Relaxed structures from a DFT study of an N vacancy near the interface of Si3N4 on GaN(1-100)

They can include metastable forms and reference structures, such as a clean host or a free molecule. Learned potentials proposed many of the starting structures, and made any amorphous part.

A periodic cell (Ga80H18N149Si50, charge -1), relaxed in HSE06:
297
Lattice="12.7344 0 0 0 10.3688 0 -0.7444 -0.0573 24.4299" pbc="T T T"
H 7.71 9.929 0.008
Ga 4.697 2.444 0.425
Ga 10.926 2.461 0.502
Ga 7.786 2.615 0.468
N 4.566 4.506 0.523
Ga 1.465 2.548 0.617
N 1.431 9.643 0.609
N 10.828 4.489 0.747
N 1.296 4.62 0.68
N 7.695 4.631 0.703
N 10.846 9.716 0.689
Ga 1.278 7.731 0.908
Ga 4.552 7.78 0.935
Ga 10.837 7.756 0.936
N 4.731 9.717 0.857
Ga 7.714 7.734 0.975
N 7.769 9.674 0.992
N 12.522 1.939 1.445
Ga 12.554 0.002 1.533
N 3.124 1.953 1.491
N 9.34 1.973 1.536
N 6.251 2.013 1.572
Ga 2.953 5.189 1.568
Ga 3.017 0.011 1.656
Ga 9.361 0.036 1.742
Ga 6.102 5.151 1.69
Ga 9.284 5.16 1.746
Ga 12.447 5.193 1.688
Ga 6.215 0.079 1.801
N 2.91 7.143 1.758
N 6.101 7.09 1.843
N 9.286 7.101 1.883
N 12.421 7.158 1.854
Ga 0.042 2.6 3.314
Ga 2.794 2.625 3.314
Ga 9.395 2.571 3.446
N 2.988 4.585 3.417
Ga 6.129 2.586 3.453
N 6.13 4.527 3.509
N 9.312 4.51 3.548
N 12.489 4.549 3.494
N 2.919 9.77 3.511
N 12.584 9.78 3.458
Ga 2.913 7.786 3.591
Ga 6.122 7.779 3.629
Ga 12.507 7.806 3.64
N 6.151 9.748 3.598
N 9.375 9.746 3.562
Ga 9.325 7.777 3.657
Ga 4.512 0.021 4.445
Ga 11.006 0.019 4.425
N 4.47 1.971 4.364
N 7.762 1.952 4.391
N 11.058 1.965 4.35
Ga 1.377 5.134 4.398
Ga 4.532 5.168 4.422
Ga 7.765 0.003 4.469
Ga 10.924 5.149 4.455
Ga 7.72 5.159 4.457
N 1.356 7.093 4.503
N 4.516 7.132 4.492
N 7.715 7.117 4.522
N 10.915 7.114 4.53
Ga 1.372 0.135 4.593
Ga 1.38 2.304 6.197
Ga 10.971 2.532 6.235
Ga 4.538 2.552 6.235
N 1.384 4.373 6.215
Ga 7.751 2.563 6.255
N 4.557 4.506 6.26
N 7.726 4.513 6.288
N 10.913 4.484 6.286
Ga 1.365 7.672 6.342
Ga 4.532 7.736 6.32
Ga 7.724 7.744 6.34
Ga 10.921 7.719 6.346
N 4.541 9.696 6.272
N 7.755 9.701 6.283
N 10.959 9.682 6.266
N 1.376 9.583 6.359
N 3.007 1.888 7.249
N 6.151 1.933 7.185
N 9.353 1.913 7.173
Ga -0.195 5.052 7.179
Ga 2.951 5.072 7.187
Ga 6.133 5.145 7.213
Ga 9.322 5.125 7.216
N 2.964 7.034 7.236
N 12.502 7.015 7.235
N 6.129 7.102 7.242
N 9.31 7.081 7.244
Ga -0.2 10.287 7.231
Ga 2.958 10.304 7.217
Ga 6.145 10.345 7.157
Ga 9.363 10.326 7.166
N 12.501 1.869 7.26
Ga 9.353 2.53 9.033
Ga 6.158 2.571 9.048
N -0.206 4.453 9.042
Ga -0.241 7.679 9.046
Ga 2.955 7.71 9.047
N 2.972 9.666 9.05
N 6.154 9.71 8.975
N 9.348 9.664 8.984
Ga -0.194 2.503 9.077
Ga 2.986 2.551 9.057
N 2.984 4.498 9.06
N 6.146 4.516 9.056
N 9.297 4.48 9.06
Ga 9.289 7.707 9.072
Ga 6.133 7.751 9.069
N -0.191 9.635 9.068
Ga 4.573 0.011 9.881
Ga 10.914 5.07 9.944
N 10.886 7.022 9.949
Ga 7.759 10.335 9.866
Ga 10.932 10.265 9.925
N 1.421 1.873 10.019
N 7.763 1.93 9.985
N 10.936 1.851 9.994
N 4.568 1.97 10.029
Ga 1.38 5.101 9.963
Ga 7.711 5.136 10.032
Ga 4.578 5.15 10.009
N 1.355 7.059 9.958
N 4.543 7.102 9.99
N 7.696 7.089 10.037
Ga 1.399 10.286 10.005
N 7.762 9.67 11.639
N 10.945 9.566 11.709
N 4.622 9.761 11.655
Ga 10.97 2.441 11.836
Ga 1.462 2.5 11.848
Ga 7.8 2.579 11.845
N 1.408 4.446 11.794
N 10.901 4.383 11.757
Ga 10.833 7.625 11.765
Ga 1.3 7.714 11.754
Ga 4.49 7.804 11.782
Ga 4.575 2.653 11.879
N 7.66 4.533 11.902
N 4.614 4.6 11.885
Ga 7.653 7.747 11.889
N 1.435 9.67 11.874
Ga 6.231 0.033 12.545
N -0.299 6.943 12.637
Ga 9.357 10.131 12.627
N 6.184 1.953 12.653
Ga -0.234 4.944 12.707
N 2.86 7.083 12.708
N 9.377 1.723 12.797
N -0.097 1.837 12.765
Ga 9.332 4.945 12.784
Ga 2.948 5.148 12.761
N 9.268 6.928 12.769
Ga -0.228 10.229 12.761
Ga 3.141 10.316 12.771
N 6.005 7.357 12.937
N 3.04 1.912 12.993
Ga 6.123 5.286 13.04
H 6.187 2.13 13.657
N 3.846 9.149 14.145
Si 2.675 7.965 14.228
N 8.962 9.186 14.214
H 11.971 9.872 14.158
Si -0.296 7.407 14.299
N 9.297 3.874 14.373
N -0.314 4.038 14.355
N 3.173 4.34 14.418
Si 9.277 7.53 14.442
Si 5.459 8.54 14.35
N 6.373 9.957 14.373
Si 9.579 2.185 14.511
Si -0.107 2.378 14.464
N 1.061 8.435 14.612
Si 2.913 2.657 14.654
N 6.02 4.993 14.994
N 10.882 7.498 14.958
N 11.164 1.774 15.129
Si 7.876 10.032 15.189
N 1.4 2.148 15.401
N 0.286 6.283 15.43
H 11.169 0.854 15.55
Si 4.477 4.42 15.529
N 8.42 6.314 15.493
N 8.583 1.222 15.629
N 2.876 7.141 15.696
N 4.271 2.653 15.813
N 5.575 7.57 15.754
Si 9.176 4.678 15.854
Si -0.366 4.82 15.852
H 10.938 7.277 15.944
Si 6.757 6.302 16.035
Si 1.274 7.444 16.095
H 7.322 3.522 16.476
N 10.771 4.857 16.512
N 7.689 9.041 16.552
Si 4.197 7.116 16.695
H 6.716 8.785 16.682
N 2.224 0.119 16.904
N 8.254 3.555 16.884
N 4.267 5.374 16.989
Si 1.614 1.765 17.145
H 1.573 4.865 17.115
N 0.636 4.499 17.234
Si 8.652 1.879 17.294
Si 4.416 2.248 17.478
N 0.788 8.03 17.565
H 9.9 9.777 17.595
N 6.607 6.263 17.896
Si 1.034 9.727 17.858
N 12.041 9.957 17.938
N 4.776 0.611 18.036
Si 8.522 9.469 17.954
N 2.842 2.534 18.14
Si 10.855 5.352 18.119
N 3.844 8.106 18.077
Si 3.426 9.85 18.104
N 5.621 3.296 18.236
N 7.733 0.671 18.3
N 0.235 2.005 18.276
N 10.099 2.117 18.276
Si 5.372 5.096 18.255
N 10.898 7.046 18.304
Si 12.075 8.223 18.465
Si 11.5 1.055 18.71
Si 0.364 3.707 18.729
H 2.343 6.2 18.855
Si 6.205 0.287 19.027
N 9.329 5.143 18.969
N 8.451 8.08 18.967
N 11.566 4.231 19.231
N 2.085 9.849 19.238
Si 6.849 7.515 19.281
Si 9.954 3.527 19.402
Si 9.532 6.848 19.394
Si 3.424 7.009 19.413
N 6.035 9.016 19.402
N 4.77 5.865 19.711
Si 5.793 2.781 19.905
Si 2.753 2.907 19.858
N 1.568 4.194 19.909
H 7.497 4.37 19.897
N -0.153 8.374 20.071
H 5.353 8.948 20.152
N 11.045 0.462 20.355
N 6.023 1.188 20.505
N 4.311 3.28 20.495
Si 1.478 8.928 20.517
N 6.944 3.862 20.589
N 2.819 7.838 20.809
N 9.43 2.842 20.915
N 2.099 1.833 20.988
H 12.027 3.406 20.958
N 9.97 6.899 21.011
N 6.875 7.243 21.009
Si 4.782 4.807 21.117
H 10.673 6.189 21.229
Si 11.868 9.512 21.165
H 6.936 6.282 21.304
H 2.756 1.179 21.387
Si 10.601 1.718 21.538
N 12.072 2.559 21.51
Si 1.749 4.999 21.467
N 0.69 9.768 21.805
Si 8.016 3.252 21.88
N 3.351 5.215 21.882
Si 0.926 2.343 22.12
Si 5.892 1.025 22.299
N 1.167 6.408 22.36
Si 9.771 7.843 22.388
H 11.549 3.937 22.471
Si 2.618 7.479 22.506
Si 6.935 8.283 22.452
N 10.967 9.072 22.524
N 1.183 3.937 22.642
N 8.508 9.046 22.643
N 5.582 4.877 22.683
N 5.744 9.605 22.674
N 7.112 2.127 22.908
N 8.445 4.622 22.854
N 11.441 4.881 22.853
N 2.688 9.209 23.096
N 10.106 1.333 23.162
N 4.435 1.274 23.28
Si 0.322 5.224 23.424
Si 4.076 5.323 23.434
Si 9.829 10.038 23.383
Si 1.21 10.102 23.377
N 0.986 1.403 23.514
Si 6.995 5.352 23.531
Si 4.183 9.946 23.536
Si 9.945 5.183 23.585
N 9.881 6.844 23.737
N 3.744 6.954 23.677
N 6.891 7.049 23.655
H 0.004 6.855 24.079

A periodic cell (Ga80H18N149Si50, charge +2, net moment 1 μB), relaxed in HSE06:
297
Lattice="12.7344 0 0 0 10.3688 0 -0.7444 -0.0573 24.4299" pbc="T T T"
H 7.71 9.901 0
Ga 4.701 2.425 0.431
Ga 7.79 2.592 0.447
Ga 10.933 2.44 0.515
N 4.559 4.466 0.528
Ga 1.468 2.539 0.646
N 1.43 9.609 0.62
N 1.297 4.577 0.695
N 7.693 4.603 0.704
N 10.85 9.69 0.698
N 10.833 4.454 0.754
Ga 1.281 7.686 0.905
Ga 4.558 7.75 0.932
Ga 10.836 7.723 0.931
N 4.731 9.691 0.861
Ga 7.716 7.709 0.967
N 7.769 9.648 0.985
N 9.342 1.946 1.546
Ga 12.544 10.329 1.506
N 3.089 1.926 1.595
N 12.555 1.916 1.56
N 6.254 1.988 1.581
Ga 2.955 5.144 1.558
Ga 3.028 10.332 1.627
Ga 9.356 0.006 1.735
Ga 6.107 5.128 1.683
Ga 9.281 5.136 1.736
Ga 12.446 5.144 1.682
Ga 6.222 0.051 1.792
N 2.914 7.089 1.763
N 6.103 7.061 1.842
N 9.286 7.072 1.881
N 12.42 7.101 1.854
Ga 12.481 2.537 3.407
Ga 3.116 2.587 3.387
Ga 6.201 2.572 3.447
Ga 9.334 2.554 3.436
N 2.966 4.504 3.442
N 12.533 9.735 3.427
N 6.126 4.507 3.512
N 9.31 4.491 3.548
N 12.504 4.471 3.515
N 2.963 9.726 3.482
Ga 2.933 7.74 3.572
Ga 6.132 7.748 3.619
Ga 9.313 7.745 3.647
Ga 12.481 7.758 3.62
N 6.164 9.713 3.589
N 9.358 9.71 3.556
Ga 1.367 -0.003 4.383
N 4.589 1.927 4.415
N 7.765 1.927 4.414
N 10.944 1.919 4.398
Ga 1.371 5.139 4.402
Ga 4.544 5.16 4.436
Ga 4.556 10.34 4.445
Ga 10.957 10.336 4.428
Ga 10.908 5.137 4.463
Ga 7.719 5.151 4.462
N 1.353 7.093 4.484
N 4.518 7.111 4.494
N 7.713 7.1 4.529
N 10.909 7.092 4.533
Ga 7.763 10.344 4.471
N 1.38 4.491 6.245
N 1.373 9.718 6.222
Ga 1.38 2.558 6.295
Ga 4.578 2.573 6.265
Ga 7.75 2.561 6.271
Ga 10.928 2.553 6.261
N 4.551 4.519 6.271
N 7.723 4.507 6.292
N 10.913 4.498 6.296
Ga 1.362 7.739 6.301
Ga 4.541 7.747 6.32
Ga 7.721 7.742 6.341
Ga 10.906 7.73 6.344
N 4.544 9.704 6.272
N 7.753 9.697 6.287
N 10.953 9.691 6.265
N -0.203 1.909 7.188
N 2.973 1.926 7.178
N 6.154 1.933 7.207
N 9.347 1.915 7.195
Ga 9.31 5.133 7.225
Ga 12.512 5.131 7.197
Ga 2.97 5.151 7.205
Ga 6.141 5.153 7.222
N -0.221 7.087 7.221
N 2.944 7.105 7.221
N 6.125 7.106 7.243
N 9.308 7.086 7.245
Ga -0.202 10.321 7.194
Ga 2.955 10.336 7.178
Ga 6.151 10.346 7.165
Ga 9.353 10.329 7.172
Ga 2.982 2.58 9.044
N -0.209 4.482 9.032
N 2.98 4.525 9.048
Ga -0.242 7.717 9.047
Ga 2.947 7.746 9.047
N -0.18 9.675 9.028
N 2.958 9.704 9.008
N 6.152 9.713 8.978
N 9.35 9.67 8.984
Ga -0.193 2.533 9.063
Ga 9.345 2.543 9.05
Ga 6.162 2.58 9.065
N 6.142 4.522 9.059
N 9.295 4.489 9.065
Ga 9.287 7.715 9.071
Ga 6.127 7.756 9.069
Ga 4.564 0.021 9.866
Ga 10.909 5.088 9.949
N 10.889 7.042 9.942
Ga 7.76 10.337 9.86
Ga 10.938 10.283 9.907
N 1.418 1.905 9.994
N 7.76 1.929 9.999
N 10.948 1.869 9.974
N 4.553 1.979 10.007
Ga 1.377 5.13 9.965
Ga 7.707 5.135 10.036
Ga 4.576 5.162 10.013
N 1.348 7.089 9.955
N 4.53 7.115 9.978
N 7.693 7.088 10.03
Ga 1.4 10.318 9.993
N 7.767 9.659 11.635
N 4.615 9.762 11.64
N 10.948 9.584 11.698
Ga 1.462 2.528 11.841
Ga 10.983 2.461 11.829
N 10.903 4.401 11.757
N 1.404 4.473 11.788
Ga 10.83 7.641 11.758
Ga 1.293 7.734 11.759
Ga 4.474 7.806 11.774
Ga 7.791 2.582 11.857
Ga 4.56 2.658 11.875
N 7.654 4.531 11.903
N 4.607 4.604 11.88
Ga 7.64 7.729 11.867
N 1.438 9.691 11.857
Ga 6.226 0.031 12.507
N -0.319 6.976 12.65
Ga 9.36 10.163 12.579
N 6.171 1.942 12.654
Ga -0.233 4.972 12.716
N 2.852 7.102 12.71
Ga -0.215 10.266 12.746
N 9.382 1.729 12.796
N -0.095 1.868 12.757
Ga 9.327 4.926 12.782
Ga 2.944 5.162 12.768
N 9.265 6.921 12.774
Ga 3.142 10.325 12.769
N 6 7.341 12.921
N 3.035 1.917 12.982
Ga 6.115 5.266 13.041
H 6.163 2.13 13.656
N 3.882 9.15 14.144
H 11.988 9.911 14.14
Si 2.68 7.982 14.238
N 8.893 9.171 14.193
Si -0.316 7.498 14.294
Si 5.472 8.476 14.326
N 6.469 9.866 14.312
N 9.291 3.87 14.376
N -0.297 4.069 14.36
N 3.173 4.339 14.413
Si 9.241 7.461 14.442
Si 9.595 2.188 14.515
Si -0.095 2.405 14.468
N 1.07 8.469 14.617
Si 2.911 2.658 14.654
N 10.837 7.751 14.94
N 6.019 4.976 14.989
N 11.177 1.789 15.123
Si 7.875 10.068 15.263
N 1.401 2.153 15.398
N 0.173 6.361 15.444
Si 4.474 4.409 15.529
N 8.41 6.299 15.492
H 11.2 0.898 15.601
N 8.615 1.212 15.649
N 2.852 7.123 15.688
N 4.272 2.644 15.806
N 5.576 7.554 15.753
Si 9.171 4.654 15.87
Si -0.386 4.852 15.856
Si 6.74 6.269 16.046
H 10.898 7.74 15.956
Si 1.253 7.456 16.099
H 7.307 3.501 16.491
N 10.755 4.856 16.515
N 7.702 9.049 16.582
Si 4.179 7.105 16.693
H 6.75 8.703 16.671
N 2.219 0.114 16.903
N 8.244 3.538 16.889
N 4.266 5.366 16.983
Si 1.614 1.76 17.145
H 1.574 4.88 17.104
N 0.628 4.533 17.227
Si 8.656 1.879 17.337
Si 4.415 2.241 17.478
N 0.789 8.031 17.578
H 9.898 9.78 17.641
N 6.611 6.243 17.888
Si 1.033 9.729 17.868
N 12.039 9.954 17.95
N 4.776 0.602 18.028
Si 8.521 9.469 18.004
N 2.841 2.531 18.138
Si 10.852 5.355 18.125
N 3.837 8.1 18.068
Si 3.424 9.846 18.1
N 5.619 3.287 18.237
N 7.728 0.672 18.322
N 0.233 2.012 18.267
N 10.102 2.119 18.294
Si 5.37 5.084 18.254
N 10.892 7.05 18.308
Si 12.078 8.217 18.485
Si 11.506 1.054 18.722
Si 0.366 3.716 18.717
H 2.35 6.184 18.861
Si 6.19 0.275 19.037
N 9.327 5.136 18.978
N 8.439 8.065 18.982
N 11.572 4.234 19.234
N 2.09 9.852 19.242
Si 6.833 7.497 19.29
Si 9.966 3.531 19.423
Si 9.529 6.841 19.404
Si 3.425 7.006 19.411
N 6.023 9.002 19.409
N 4.786 5.874 19.706
Si 5.788 2.774 19.91
Si 2.752 2.898 19.858
N 1.564 4.18 19.912
H 7.505 4.35 19.896
N -0.145 8.371 20.087
H 5.343 8.936 20.162
N 11.049 0.463 20.37
N 6.002 1.178 20.514
N 4.307 3.287 20.495
Si 1.486 8.931 20.523
N 6.953 3.842 20.59
N 2.822 7.836 20.811
N 9.451 2.835 20.939
N 2.112 1.819 20.996
H 12.075 3.355 20.955
N 9.98 6.888 21.018
N 6.877 7.227 21.017
Si 4.785 4.812 21.11
H 10.696 6.188 21.223
Si 11.874 9.511 21.174
H 6.981 6.268 21.307
H 2.765 1.141 21.36
Si 1.751 4.984 21.461
Si 10.621 1.713 21.561
N -0.637 2.54 21.557
N 0.696 9.786 21.81
Si 8.02 3.235 21.88
N 3.353 5.241 21.869
Si 0.958 2.321 22.147
Si 5.887 1.009 22.302
N 1.157 6.387 22.359
Si 9.781 7.827 22.394
H 11.567 3.904 22.472
Si 2.623 7.438 22.497
Si 6.938 8.267 22.452
N 10.976 9.061 22.536
N 1.223 3.918 22.66
N 5.577 4.849 22.687
N 8.514 9.031 22.658
N 5.743 9.59 22.679
N 7.117 2.104 22.91
N 8.446 4.6 22.864
N 11.453 4.845 22.868
N 2.688 9.175 23.11
N 10.14 1.322 23.203
N 4.429 1.252 23.306
Si 0.331 5.193 23.419
Si 4.072 5.295 23.429
Si 9.832 10.019 23.388
Si 1.221 10.078 23.381
Si 6.992 5.332 23.526
Si 4.183 9.918 23.532
N 1.028 1.389 23.564
Si 9.951 5.156 23.578
N 9.891 6.817 23.738
N 3.736 6.921 23.69
N 6.892 7.028 23.654
H 0.009 6.821 24.08

A periodic cell (Ga80H18N149Si50, charge -2, net moment 1 μB), relaxed in HSE06:
297
Lattice="12.7344 0 0 0 10.3688 0 -0.7444 -0.0573 24.4299" pbc="T T T"
H 7.697 9.923 0.003
Ga 4.681 2.436 0.446
Ga 10.917 2.447 0.501
Ga 7.779 2.606 0.47
N 4.564 4.501 0.52
N 1.419 9.627 0.6
Ga 1.467 2.53 0.654
N 10.819 4.473 0.745
N 1.298 4.603 0.682
N 7.688 4.625 0.699
N 10.825 9.696 0.672
Ga 1.264 7.716 0.917
Ga 10.833 7.737 0.938
Ga 4.541 7.779 0.936
N 4.722 9.715 0.853
Ga 7.705 7.726 0.975
N 7.757 9.664 0.986
N 12.505 1.916 1.42
N 3.123 1.957 1.533
N 9.329 1.958 1.531
Ga 12.533 10.351 1.527
N 6.251 2.008 1.57
Ga 2.951 5.183 1.576
Ga 3.004 0.018 1.673
Ga 9.352 0.021 1.739
Ga 6.096 5.146 1.693
Ga 9.28 5.148 1.748
Ga 12.448 5.141 1.706
Ga 6.206 0.073 1.803
N 2.902 7.143 1.753
N 6.092 7.084 1.839
N 12.41 7.105 1.843
N 9.276 7.088 1.879
Ga 0.069 2.492 3.343
Ga 2.787 2.635 3.421
Ga 9.388 2.556 3.45
N 3.004 4.611 3.416
N 12.515 9.697 3.409
Ga 6.14 2.581 3.459
N 6.135 4.525 3.51
N 9.309 4.498 3.546
N 12.499 4.493 3.51
N 2.904 9.769 3.513
Ga 2.897 7.789 3.593
Ga 6.116 7.776 3.628
Ga 12.483 7.761 3.628
N 6.143 9.739 3.595
N 9.354 9.728 3.557
Ga 9.319 7.762 3.656
Ga 4.502 0.02 4.444
Ga 10.993 0.001 4.411
N 7.763 1.945 4.396
N 11.014 1.942 4.357
N 4.525 1.962 4.378
Ga 1.383 5.117 4.406
Ga 4.536 5.177 4.424
Ga 7.756 -0.002 4.467
Ga 1.291 0.175 4.529
Ga 10.932 5.116 4.456
Ga 7.723 5.154 4.457
N 1.344 7.083 4.498
N 4.512 7.14 4.494
N 7.708 7.111 4.523
N 10.898 7.082 4.534
Ga 1.463 2.357 6.133
Ga 10.988 2.523 6.23
Ga 4.547 2.555 6.237
N 1.387 4.433 6.249
Ga 7.761 2.56 6.255
N 4.562 4.514 6.265
N 7.73 4.512 6.291
N 10.917 4.478 6.297
Ga 1.363 7.685 6.329
Ga 4.534 7.747 6.32
Ga 7.724 7.746 6.338
Ga 10.92 7.721 6.34
N 1.38 9.596 6.334
N 4.546 9.701 6.276
N 7.754 9.701 6.285
N 10.959 9.68 6.263
Ga 6.145 -0.014 7.156
N -0.196 1.888 7.236
N 6.166 1.939 7.198
N 9.362 1.914 7.182
Ga -0.193 5.071 7.183
Ga 2.957 5.095 7.191
Ga 6.137 5.148 7.212
Ga 9.328 5.125 7.213
N 12.498 7.034 7.237
N 2.967 7.054 7.238
N 6.131 7.106 7.246
N 9.308 7.082 7.247
Ga -0.183 10.31 7.202
Ga 2.951 10.317 7.2
Ga 9.368 10.329 7.16
N 3.041 1.891 7.277
Ga 9.36 2.536 9.031
Ga 6.165 2.578 9.05
Ga -0.237 7.698 9.038
Ga 2.957 7.726 9.042
N 2.974 9.678 9.048
N 6.157 9.717 8.979
N 9.35 9.67 8.986
Ga -0.18 2.511 9.052
Ga 2.999 2.561 9.062
N -0.204 4.463 9.051
N 2.993 4.51 9.07
N 6.151 4.524 9.062
N 9.3 4.487 9.065
Ga 9.293 7.714 9.068
Ga 6.135 7.759 9.066
N -0.185 9.652 9.058
Ga 4.574 0.022 9.877
Ga 10.919 5.078 9.942
N 10.891 7.032 9.949
Ga 7.763 10.342 9.864
Ga 10.94 10.276 9.913
N 1.427 1.886 10.022
N 7.771 1.937 9.993
N 10.947 1.861 9.989
N 4.58 1.979 10.046
Ga 1.384 5.111 9.959
Ga 7.716 5.143 10.03
Ga 4.582 5.16 10.01
N 1.356 7.071 9.958
N 4.545 7.112 9.993
N 7.698 7.096 10.04
Ga 1.403 10.3 9.995
N 7.765 9.678 11.641
Ga 1.303 7.724 11.749
N 10.949 9.576 11.705
N 4.625 9.769 11.656
Ga 10.977 2.449 11.826
Ga 1.464 2.511 11.844
Ga 7.804 2.587 11.845
N 10.904 4.392 11.76
N 1.412 4.457 11.797
Ga 10.838 7.634 11.76
Ga 4.494 7.814 11.779
Ga 4.583 2.662 11.885
N 7.663 4.541 11.906
N 4.619 4.611 11.892
Ga 7.656 7.754 11.886
N 1.438 9.68 11.873
Ga 6.234 0.042 12.545
N -0.296 6.953 12.639
Ga 9.362 10.139 12.622
N 6.192 1.962 12.665
Ga -0.231 4.953 12.705
N 2.862 7.093 12.711
N 9.384 1.73 12.797
N -0.093 1.845 12.765
Ga 9.335 4.952 12.783
Ga 2.951 5.157 12.761
N 9.271 6.936 12.771
Ga -0.224 10.238 12.753
Ga 3.143 10.325 12.768
N 6.008 7.366 12.941
N 3.043 1.921 12.997
Ga 6.126 5.293 13.038
H 6.198 2.137 13.668
N 3.848 9.159 14.149
Si 2.677 7.974 14.228
N 8.97 9.194 14.214
H 11.979 9.88 14.153
Si -0.293 7.414 14.3
Si 5.461 8.546 14.349
N 9.3 3.88 14.373
N -0.309 4.044 14.355
N 3.173 4.347 14.421
Si 9.28 7.537 14.441
N 6.378 9.962 14.374
Si 9.584 2.191 14.508
Si -0.104 2.384 14.462
N 1.063 8.441 14.617
Si 2.914 2.663 14.653
N 6.021 4.997 14.997
N 10.884 7.503 14.962
N 11.168 1.781 15.13
Si 7.881 10.037 15.187
N 1.401 2.153 15.403
N 0.288 6.288 15.432
H 11.174 0.86 15.548
Si 4.478 4.425 15.53
N 8.422 6.32 15.495
N 8.587 1.227 15.627
N 2.879 7.147 15.695
N 4.271 2.659 15.814
N 5.578 7.575 15.755
Si 9.177 4.682 15.854
Si -0.364 4.824 15.851
H 10.94 7.278 15.947
Si 6.758 6.305 16.035
Si 1.278 7.448 16.095
H 7.323 3.525 16.474
N 10.773 4.859 16.51
N 7.694 9.045 16.55
Si 4.198 7.121 16.695
H 6.721 8.788 16.679
N 2.224 0.119 16.905
N 8.255 3.558 16.883
N 4.266 5.378 16.989
Si 1.614 1.766 17.145
H 1.572 4.867 17.119
N 0.635 4.5 17.236
Si 8.655 1.882 17.292
Si 4.415 2.251 17.478
N 0.792 8.03 17.567
H 9.903 9.779 17.596
N 6.606 6.264 17.897
Si 1.036 9.727 17.861
N 12.043 9.955 17.934
N 4.776 0.612 18.03
Si 8.524 9.471 17.955
N 2.841 2.533 18.142
Si 10.859 5.351 18.118
N 3.843 8.108 18.078
Si 3.426 9.852 18.105
N 5.62 3.298 18.234
N 7.735 0.674 18.297
N 0.235 2.004 18.275
N 10.102 2.118 18.272
Si 5.369 5.098 18.256
N 10.901 7.045 18.302
Si 12.078 8.222 18.466
Si 11.501 1.052 18.71
Si 0.365 3.706 18.732
H 2.34 6.202 18.848
Si 6.206 0.289 19.024
N 9.331 5.141 18.963
N 8.455 8.079 18.965
N 11.568 4.231 19.231
N 2.086 9.852 19.24
Si 6.851 7.516 19.279
Si 9.957 3.526 19.403
Si 9.534 6.844 19.392
Si 3.419 7.008 19.413
N 6.038 9.017 19.394
N 4.762 5.861 19.71
Si 5.795 2.78 19.905
Si 2.751 2.906 19.863
N 1.569 4.195 19.907
H 7.503 4.365 19.894
N -0.15 8.374 20.07
H 5.368 8.951 20.156
N 11.04 0.454 20.347
N 6.019 1.185 20.5
N 4.311 3.278 20.491
Si 1.478 8.933 20.524
N 6.95 3.854 20.583
N 2.815 7.836 20.808
N 9.433 2.839 20.911
N 2.105 1.834 20.999
H 12.029 3.401 20.984
N 9.968 6.887 21.007
N 6.868 7.238 21.002
Si 4.772 4.804 21.118
H 10.661 6.169 21.231
Si 11.864 9.506 21.165
H 6.893 6.277 21.299
H 2.781 1.212 21.419
Si 10.598 1.708 21.535
N 12.076 2.539 21.511
Si 1.74 4.999 21.47
N 0.682 9.773 21.807
Si 8.015 3.245 21.88
N 3.344 5.206 21.884
Si 0.928 2.338 22.136
Si 5.886 1.02 22.3
N 1.163 6.408 22.358
Si 9.764 7.829 22.385
Si 6.928 8.276 22.45
H 11.546 3.928 22.488
Si 2.614 7.478 22.509
N 10.958 9.059 22.515
N 1.17 3.938 22.639
N 8.5 9.034 22.625
N 5.579 4.876 22.675
N 5.738 9.6 22.667
N 7.107 2.122 22.9
N 8.442 4.615 22.851
N 11.437 4.876 22.852
N 10.088 1.317 23.145
N 2.684 9.206 23.087
N 4.43 1.27 23.278
Si 0.316 5.223 23.436
Si 4.073 5.318 23.436
Si 9.816 10.024 23.375
Si 1.207 10.097 23.385
N 1.008 1.401 23.529
Si 6.992 5.345 23.529
Si 4.177 9.944 23.537
Si 9.941 5.172 23.59
N 9.87 6.833 23.733
N 3.743 6.951 23.673
N 6.884 7.042 23.65
H -0.006 6.823 24.085
